Simulation summary

HSE06 run on Ba₄SrZn₅(1 0 1) in P4/mmm, 11.6 Å film finished: theoretical band gap = 0.00 eV
HSEsol run on Ca2Cu3Al in P63/mmc finished: theoretical band gap = 0.00 eV